B3LYP-D4/C-PCM with 12 explicit outer waters run on water-solvated [Te(C3H3O4)(OH)3(H2O)] complex, square pyramidal, singlet, ligand bound by 1 carboxyl O, protonated at carboxyl O; ligand, in any protonation state: malonate finished: average Te–O bond distance for coordinated carboxy groups = 2.606 Å, mean bond length ⟨Te–OH⟩ = 1.960 Å, d_avg(Te–OH₂) = 2.549 Å, number of H-bonds donated to outer-shell waters = 3, number of H-bonds accepted from outer-shell waters = 5